Computed values

## SrCaNi4F12 (#12)
BLYP results
largest atomic spin magnetic moment: 1.683 μB

## NbVAl6 (P4/mmm), Ti substituting for V, 1 in 4
r2SCAN+SOC results
average DOS within approximately ±0.4 eV of the Fermi level: 0.235 states/eV per atom

## ScGaAl (#62)
DFT (r2SCAN) results
average DOS within approximately ±0.4 eV of the Fermi level: 0.513 states/eV per atom

## barium triselenide (#63), As substituting for Se (As_{Se}) (5-fold site), 1-in-24 replacement
TM results
net spin magnetic moment per cell: 1 μB
largest atomic spin magnetic moment: 0.266 μB

## Fe4Pt5Ni4 (#2), neutral missing Fe atom (v_{Fe}), supercell size: 26 atoms, reference: pure elements
DFT (PBEsol) results
defect formation enthalpy ΔH_f: 1.56 eV

## (010) CrIrNi surface (#11), 8.3-Å-thick slab
hybrid DFT (HSE06) results
average DOS within approximately ±0.2 eV of the Fermi level: 0.578 states/eV per atom

## ScVO3 (R-3), (11-20) surface, 7.7 Å film
HISS results
largest atomic spin magnetic moment: 1.725 μB

## Fe2PdNi (#139)
MACE-MPA-0 (machine-learned potential) results
formation energy per atom: -0.03 eV/atom

## V2PdAuNi8 (#115)
DFT (PBEsol) results
remark: doubtful: the average over energy may be far from the value at the Fermi level itself, and can even change the other way
average DOS within approximately ±0.4 eV of the Fermi level: 1.036 states/eV per atom

## TaW6Mo (#65), neutral missing Ta atom (v_{Ta}), supercell size: 32 atoms, reference: pure elements
DFT (r2SCAN) results
defect formation enthalpy ΔH_f: 4.43 eV

## Re2Pd5Cu (#139)
DFT (PBEsol) results
remark: doubtful
magnetization M: 0.19 μB per atom

## (110) Pt4Au5 surface (#139), 18.1-Å-thick slab
DFT (r2SCAN) results
specific surface energy: 1.75 J/m2

## CaSn2S5 (#59), freestanding sheet, 2-layer
PET-OMat-S+D3(BJ) (machine-learned potential) results
energy of cleavage: 0.29 J/m2

## Mg2LaInSi (#107), Zn substituting for Mg (Zn_{Mg}), 1-in-10 replacement
hybrid DFT (HSE06) results
average DOS within approximately ±0.4 eV of the Fermi level: 0.373 states/eV per atom

## (001) beta-antimony(III) oxide surface, 10.8-Å-thick slab
DFT (r2SCAN) results
electron affinity: 3.29 eV

## Cs2CaZn2SeS3 (#8)
DFT (PBEsol) results
longitudinal sound speed in the polycrystalline material: 3.625 km/s
S-wave velocity of the polycrystalline material: 2.086 km/s
Debye temperature Θ_D from the average sound velocity: 231.6 K

## Ba3InSb2O9 (#164), Cs substituting for Ba (Cs_{Ba}) (site 1 of 2), doped with 11.1% cesium
HISS results
average DOS within approximately ±0.4 eV of the Fermi level: 0.034 states/eV per atom

## (110) V2Pt3 surface (#139), 3.8-Å-thick slab
DFT (r2SCAN) results
specific surface energy: 2.55 J/m2

## BaPd2Au (#166)
MS-B86bl results
average DOS within approximately ±0.2 eV of the Fermi level: 0.374 states/eV per atom
mean carrier speed at the Fermi energy: 7.699 10⁵ m/s

## (001) LaSeO3F surface (#11), 20.1-Å-thick slab
r2SCAN+D3(BJ)-ATM results
ionization energy: 5.50 eV

## Ga6PAs5 (#6)
DFT (r2SCAN) results
a: 6.898 Å
b-axis length: 3.982 Å
c-axis lattice parameter: 9.744 Å

## Ta3TiCo12 (#71)
PET-OMat-S (machine-learned potential) results
G_VRH: 97.35 GPa
modulus of elasticity (Hill average): 251.7 GPa
max. Γ phonon freq. (computed cell): 253.2 cm^-1
mixing enthalpy with respect to I4/mmm TiCo3 and I4/mmm TaCo3: 1.738 meV per atom
isotropic Poisson ratio (VRH): 0.293
longitudinal sound speed in the polycrystalline material: 5.458 km/s

## LaIrSn (#157), In substituting for Sn (In_{Sn}), 1-in-9 replacement
mBEEF results
remark: doubtful: it includes the strain energy of another functional's geometry
ΔE_sub: 0.46 eV

## FeCo4Pt, slab model of the (10-10) surface, roughly 10 angstroms thick
DFT (PBEsol) results
average DOS within approximately ±0.2 eV of the Fermi level: 0.915 states/eV per atom
near-E_F spin polarization: -61.67 %
largest atomic spin magnetic moment: 2.704 μB